Simulation summary

r²SCAN+rVV10 gives one CH4 molecule in vitreous Si<sub>4</sub>O<sub>5</sub>N<sub>2</sub> (at one cell's bottleneck, in a ring of 9 Si, 2 N and 7 O atoms, centred 1.94 Å from the nearest atom of the undisturbed glass, closest contact H to N 2.05 Å, at the transition state) (remark: a learned potential made the glass) a net Bader charge on the molecule of 0.00 e, a greatest distance between bonded atoms of the molecule of 1.087 Å, a maximum host-atom displacement of 0.61 Å and an E<sub>strain</sub> (glass) of 1.27 eV.

r²SCAN+rVV10//rev-vdW-DF2 gives NH<sub>2</sub>(a) + O(a) → NH(a) + OH(a) on TaSi<sub>2</sub>(10-12) (Si-terminated) (remark: the same calculation in rev-vdW-DF2 missed its lab check; the surface itself rearranges; the barrier may be too low, as DFT didn't follow the whole path) an activation energy relative to the separately adsorbed reactants of 1.23 eV.

ωB97M-V//ωB97X-D3(BJ) predicts that gaseous MoH2Cl2 (name: dichlorodihydridomolybdenum) (remark: a ground state's spin is unsure) has a ΔE<sub>relax</sub> (cation, neutral geometry → rearranged cation geometry) of -0.45 eV.

scalar-relativistic r²SCAN predicts that an isolated neutral Li–Ir atom pair (head-on impact, CM-frame energies, lowest electronic state obtained) (remark: not checked against measurements) has a closest-approach distance at 300 eV of 0.536 Å, a closest-approach distance at 1000 eV of 0.353 Å and a closest-approach distance at 3000 eV of 0.2214 Å.